First-principles data

optB88-vdW predicts that CdCa4As (P4/mmm) has a volume of 31.8 Å³ per atom. SevenNet-0 (machine-learned potential) gives Sn4Cu2Pd (R-3m) (remark: without LO-TO splitting) a highest zone-center phonon of 181 cm⁻¹. DFT-LDA gives In4NPAs2 (P3m1) a density of states within about 0.2 eV of the Fermi level of 0.102 states/eV per atom. GGA-PBEsol predicts that Tl2Li3Br5 (C2/m) (remark: without LO-TO splitting) has a highest zone-center phonon of 344 cm⁻¹. GGA-PBEsol gives Ti4Si3C (Pm-3m) a transverse speed of sound in a polycrystal of 3.450 km/s and an elastic Debye temperature of 473.4 K. GGA-PBEsol predicts that Hg2ZnAu6Pt3 (Cmm2) (+2% biaxial (100) strain at constant perpendicular cell length) has a lowest optical phonon at the zone centre (negative if imaginary) of 35.73 cm⁻¹. r2SCAN meta-GGA predicts that Cu3Ga3SiSe8 (P-4) has a formation energy of -0.56 eV per atom. HSE06 hybrid DFT predicts that Cu4PtSr (P-6m2) has a density of states within about 0.2 eV of the Fermi level of 0.254 states/eV per atom. r2SCAN meta-GGA gives In2Bi2Sr3BaS10 (Cm) an electron effective mass of 0.31 electron masses. HSE06 hybrid DFT predicts that Au2Tl2Se3S (Amm2) (-1.2% axial strain in the [010] direction) has a volume of 27.6 Å³ per atom. HSE06 hybrid DFT predicts that CdZn5MgS7 (Cm) has a formation energy of -1.02 eV per atom. GGA-PBEsol gives ZnLuPO (R-3m) a volume of 15.4 Å³ per atom.